Q: What does DFT (r2SCAN) give for diffusion of the interstitial B in bulk RuAl (remark: this method missed its lab check)?
A: The barrier to migration is 1.38 eV.

Task: estimate the r²SCAN+rVV10 result for tetragonal (P42/nmc) Hf0.75Zr0.25O2 with Ba on 6.25% of the cation sites and compensating vacancies on 3.12% of the O sites (stress-free, one quasi-random Hf23Zr7Ba2O62 cell) (remark: not checked against measurements; the tetragonal cell is distorted, and is tetragonal only on average).
Answer: orientationally averaged ε_∞ 4.74